Compound; Symmetry; Case; Method; Remark; ω_max(Γ) [cm^-1]
SrAl2S4; I422; +0.8% biaxial strain in the (110) plane; PBEsol+D3(BJ); without LO-TO splitting; 516
trigonal ZrGeS3Te; P3m1; cell parameters taken from ZrSnS3Te; r²SCAN+rVV10; without LO-TO splitting; 332
triclinic Ga3Sb3Te4Se2; P-1; cell parameters taken from Ga3Bi3Te4Se2; PBEsol; without LO-TO splitting; 138
trigonal KGeO6I; P312; +1.2% uniaxial deformation along [1-100]; r²SCAN+D3(BJ); without LO-TO splitting; 721
AgSbF6; R-3; at 12 GPa; HISS; without LO-TO splitting; 717
trigonal Rb2LiAlF6; P-3m1; -; PET-MAD-S 1.6 (machine-learned potential); without LO-TO splitting; 709
tetragonal Sr2SH2; I4/mmm; cell parameters taken from Ba2SH2; PBEsol; without LO-TO splitting; 832
ZnTa2O6; P42/mnm; +3% uniaxial strain along [001]; r2SCAN; without LO-TO splitting; 890